According to r²SCAN, W2Ir3Zn [No. 187] has a crystal density of 19.11 g/cm^3, a formation energy with respect to competing phases of 100 meV atom⁻¹, a cohesive energy (E_coh) of 6.69 eV atom⁻¹ and a Fermi-level density of states of 0.45 per eV per atom.